DFT results

crystal	symmetry	system	theory	remark	result
reaction Mo((CH3)3CN)2(CH3NCH2)(N(CH3)2)* → Mo((CH3)3CN)2(N(CH3)2)* + CH3NCH2* on Mo/Si-terminated tetragonal MoSi2(110)	-	-	harmonic transition-state theory on optB88-vdW//rev-vdW-DF2	the same calculation in rev-vdW-DF2 missed its lab check on barriers; the barrier may be too low, as DFT didn't follow the whole path	log10 kf(200 °C) in s⁻¹ 9.2; log10 kf(300 °C) in s⁻¹ 9.9; log10 kf(400 °C) in s⁻¹ 10.4; log10 of the backward rate constant in site⁻¹ s⁻¹ at 300 °C and unit coverages -2.4
HfSiO4	I41/amd	Al on Si's site next to interstitial H, charge -1, spin 1/2, about C1 symmetry, nucleus: Si with 4 O at 1.63 to 1.64 Å, 1.95 Å from the atom with the most spin	PBEsol on HSE06 geometries	this charge is never the stable one; the isotropic part lacks core polarization	isotropic hyperfine constant a(²⁹Si) 15.4 MHz; anisotropic part b of the silicon-29 hyperfine interaction (where A∥ = a + 2b) -2.01 MHz
GaN (0001) slab carrying 0.75 F per top Ga	-	reaction Ga(OCH3)* + F* + CH3OH(g) → Ga(OCH3)2* + HF(g) at a top Ga atom (originally bonded to 3 N and 3 F), 1.40 nm² cell	HSE06-D3(BJ)//r2SCAN+rVV10	not checked against measurements; the polar slab has an unscreened field	reaction energy of the ligand's uptake -0.23 eV
F adsorbed on clean GaAs(110), coverage 8.9 nm⁻²	-	reaction 1/2 F2(g) → F(surface), 1.35 nm² cell	RPBE//r2SCAN+rVV10	r2SCAN+rVV10 missed its lab check on metals; a rebuilt layer, which a real surface needn't reach	coverage-averaged reaction energy, 0 → this coverage -3.06 eV; mean energy change of the reaction on going from 5.9 nm⁻² to this coverage -2.77 eV